Calculated properties

crystal & case & method & remark & result \\
\hline
a (100) superlattice of rutile TiO2 and SnO2 & 2 and 2 cation planes in turn, stress-free, space group Pc, the ideal rutile cell's axes, single domain at 0 K and fixed strain & r2SCAN+rVV10 with PBEsol's Born charges and ε∞ & this method missed its lab check; the cell is polar, so this may be a frozen ferroelectric's response; undoped rutile TiO2 comes out much too soft & lowest principal static permittivity 20.8; middle principal static permittivity 30.9; highest principal static permittivity 52.5 \\
CaTiO₃ perovskite & (001) film clamped to the lattice of SrMoO3, space group Pmn21, pseudocubic axes a ≤ b, single domain at 0 K and fixed strain & r2SCAN+rVV10 with PBEsol's Born charges and ε∞ & this method missed its lab check; the cell is polar, so this may be a frozen ferroelectric's response; r2SCAN+rVV10 overestimates undoped CaTiO3's permittivity & lowest principal static permittivity 29.0; middle principal static permittivity 39.9; highest principal static permittivity 44.6 \\
In-doped rutile TiO₂ with 4 In replacing Ti and 2 O vacancies per 8 formula units & lowest arrangement found, stress-free, space group Imma, the ideal rutile cell's axes a ≤ b, single domain at 0 K and fixed strain & DFT (PBEsol) & the same calculation in r2SCAN+rVV10 missed its lab check; the rutile cell is probably only metastable; undoped rutile TiO2 comes out much too soft & lowest principal static permittivity 11.5; middle principal static permittivity 19.9; highest principal static permittivity 27.1 \\
perovskite SrTiO3 with 1 La for Sr and 1 Al for Ti in 4 formula units & lowest arrangement found, (001) film at +1% biaxial strain, space group P1, pseudocubic axes a ≤ b, single domain at 0 K and fixed strain & DFT (PBEsol) & the same calculation in r2SCAN+rVV10 missed its lab check; a very soft mode makes the permittivity uncertain normal to the film; for one orientation of the dopants; the cell is polar, so this may be a frozen ferroelectric's response; omits the quantum motion that keeps real SrTiO3 non-polar & lowest principal static permittivity 61.2; middle principal static permittivity 138; highest principal static permittivity 570 \\
CaTiO₃ perovskite & (001) film clamped to the lattice of SrVO3, space group P21/m, pseudocubic axes a ≤ b, single domain at 0 K and fixed strain & DFT (PBEsol) & the same calculation in r2SCAN+rVV10 missed its lab check; a very soft mode makes the permittivity uncertain normal to the film; functionals disagree over twofold along one direction; its symmetry isn't settled; r2SCAN+rVV10 overestimates undoped CaTiO3's permittivity & lowest principal static permittivity 630; middle principal static permittivity 4900; lower bound on the highest principal static permittivity 3000 \\
Ruddlesden–Popper (RP) compound Sr₅Ti₄O₁₃ & (001) film at +1% biaxial strain, space group Cmc21, the ideal Ruddlesden-Popper cell's axes a ≤ b, single domain at 0 K and fixed strain & DFT-LDA & the same calculation in r2SCAN+rVV10 missed its lab check; functionals disagree on how polar it is; the cell is polar, so this may be a frozen ferroelectric's response; its symmetry isn't settled & lowest principal static permittivity 40.2; middle principal static permittivity 345; highest principal static permittivity 392 \\
TiO₂/GeO₂ superlattice (rutile phase, (110) stacking) & 2 and 1 cation planes in turn, stress-free, space group Cmmm, the ideal rutile cell's axes a ≤ b, single domain at 0 K and fixed strain & DFT-LDA & the same calculation in r2SCAN+rVV10 missed its lab check; undoped rutile TiO2 comes out much too soft & lowest principal static permittivity 37.1; middle principal static permittivity 69.5; highest principal static permittivity 168 \\
rutile-structured TiO₂ with Al-for-Ti and F-for-O substitutions (1 and 1, respectively, per 8-f.u. supercell) & (101) film with in-plane lattice fixed to SnO₂, most favorable arrangement found, P1 symmetry, in the ideal rutile frame, one domain, fixed-cell response at 0 K & DFT-LDA & the same calculation in r2SCAN+rVV10 missed its lab check; for one orientation of the dopants; the cell is polar, so this may be a frozen ferroelectric's response; undoped rutile TiO2 comes out much too soft & lowest principal static permittivity 48.5; middle principal static permittivity 62.3; highest principal static permittivity 105 \\
Zr-alloyed anatase TiO₂ with 1 Zr on the Ti sublattice per 8 formula units & (101) film at -2% biaxial strain, space group Cm, the ideal anatase cell's axes, single domain at 0 K and fixed strain & DFT-LDA & the same calculation in r2SCAN+rVV10 missed its lab check & lowest principal static permittivity 22.1; middle principal static permittivity 39.6; highest principal static permittivity 62.9 \\
4-formula-unit perovskite SrTiO₃ cell containing 2 Sc in place of Ti and 1 vacant O site & most stable configuration found, fully relaxed cell, monoclinic Cm, pseudocubic a ≤ b ≤ c, monodomain, constant strain, T = 0 K & DFT (PBEsol) & the same calculation in r2SCAN+rVV10 missed its lab check; omits the quantum motion that keeps real SrTiO3 non-polar & lowest principal static permittivity 24.5; middle principal static permittivity 31.9; highest principal static permittivity 33.2 \\
Sc-doped rutile TiO₂ with 2 Sc replacing Ti and 1 O vacancy per 8 formula units & lowest in energy of the configurations sampled, (110) film fully strained on MoO₂, Cm structure, undistorted rutile axes a ≤ b, monodomain at 0 K with strain held fixed & DFT (PBEsol) & the same calculation in r2SCAN+rVV10 missed its lab check; for one orientation of the dopants; undoped rutile TiO2 comes out much too soft & lowest principal static permittivity 10.1; middle principal static permittivity 24.6; highest principal static permittivity 47.3 \\
8-formula-unit SrTiO₃ perovskite supercell with 1 Mg substituted for Ti and 2 La for Sr & lowest-energy configuration found, zero stress, space group P1, pseudocubic axes a ≤ b ≤ c, single-domain response at 0 K and constant strain & DFT (PBEsol) & the same calculation in r2SCAN+rVV10 missed its lab check; functionals disagree on how polar it is; the cell is polar, so this may be a frozen ferroelectric's response; omits the quantum motion that keeps real SrTiO3 non-polar & lowest principal static permittivity 97.3; middle principal static permittivity 132; highest principal static permittivity 177 \\
Sr-site-substituted SrTiO₃ in the perovskite structure (4 Ba per 8 f.u.) & one quasi-random cell, (001) film at +3% biaxial strain, space group Ama2, pseudocubic axes a ≤ b, single domain at 0 K and fixed strain & DFT-LDA & the same calculation in r2SCAN+rVV10 missed its lab check; for one orientation of the dopants; the cell is polar, so this may be a frozen ferroelectric's response; omits the quantum motion that keeps real SrTiO3 non-polar & lowest principal static permittivity 27.9; middle principal static permittivity 55.7; highest principal static permittivity 62.5 \\
4-formula-unit perovskite SrTiO₃ cell containing 2 Na in place of Sr and 1 vacant O site & most stable configuration found, fully relaxed cell, monoclinic Cm, pseudocubic a ≤ b ≤ c, monodomain, constant strain, T = 0 K & r2SCAN+rVV10 with PBEsol's Born charges and ε∞ & this method missed its lab check; omits the quantum motion that keeps real SrTiO3 non-polar & lowest principal static permittivity 18.8; middle principal static permittivity 20.7; highest principal static permittivity 42.7 \\
Be-doped rock-salt MgO (3 Be replacing Mg in 16 formula units) & most stable configuration found, fully relaxed cell, monoclinic Cm, pseudocubic a ≤ b ≤ c, monodomain, constant strain, T = 0 K & r2SCAN+rVV10 with PBEsol's Born charges and ε∞ & this method missed its lab check; r2SCAN+rVV10 misses the rise in permittivity seen in real (Be,Mg)O films & lowest principal static permittivity 8.78; middle principal static permittivity 9.08; highest principal static permittivity 9.54 \\
perovskite-type SrTiO₃/BaTiO₃ superlattice with (111) interfaces & R3m symmetry, 1/1 cation layers per period, zero-stress geometry, a ≤ b ≤ c in pseudocubic notation, single-domain state at constant strain and 0 K & DFT (PBEsol) & the same calculation in r2SCAN+rVV10 missed its lab check; functionals disagree over twofold along one direction; the cell is polar, so this may be a frozen ferroelectric's response; omits the quantum motion that keeps real SrTiO3 non-polar & lowest principal static permittivity 63.3; middle principal static permittivity 136; highest principal static permittivity 136 \\